[r2SCAN] K2TlInCl8 (#82): lattice parameter a = 6.935 Å, c-axis length = 15.21 Å, mass per unit volume = 3.091 g/cm^3, avg. NN distance rNN = 2.555 Å, d_min(In–first shell) = 2.390 Å, longest In–neighbour distance in the first coordination sphere = 2.390 Å
[HSE06] Cd2HgZnSe4 (#8), under biaxial strain of +1.6% in the (001) plane: lattice parameter a = 14.40 Å, lattice parameter b = 4.332 Å, c-axis length = 7.296 Å, mass per unit volume = 6.000 g/cm^3, avg. NN distance rNN = 2.580 Å, d_min(Hg–first shell) = 2.659 Å
[PBEsol] BiSeO (#139), +2% strain applied along the [001] axis: lattice parameter a = 3.959 Å, c-axis length = 15.69 Å, mass per unit volume = 8.210 g/cm^3, avg. NN distance rNN = 2.357 Å, d_min(Se–first shell) = 2.365 Å, longest Se–neighbour distance in the first coordination sphere = 2.365 Å
[HSE06] HgZn2STe2 (#119): lattice parameter a = 4.276 Å, c-axis length = 18.14 Å, mass per unit volume = 6.196 g/cm^3, avg. NN distance rNN = 2.569 Å, mean bond length at the Hg site for 4-fold coordination = 2.793 Å